Computed values

Task: estimate the DFT (r2SCAN) result for SrCo3Ga2 (space group P6/mmm).
Answer: ρλ along the worst axis 18.1 ×10⁻¹⁶ Ω m² and spin polarisation of the current 71 %

Task: estimate the DFT (r2SCAN) result for SrIrPdGa₂ (space group I4̄m2, #119).
Answer: ρλ along the worst axis 19.2 ×10⁻¹⁶ Ω m²

Task: estimate the DFT (r2SCAN) result for La4Ga2Si5 (space group P2/m).
Answer: ρλ along the worst axis 38.7 ×10⁻¹⁶ Ω m²

Task: estimate the DFT (r2SCAN) result for LaEuIr₂B₂N₂ (space group P4mm, #99).
Answer: ρλ along the worst axis 44.3 ×10⁻¹⁶ Ω m² and spin polarisation of the current -40 %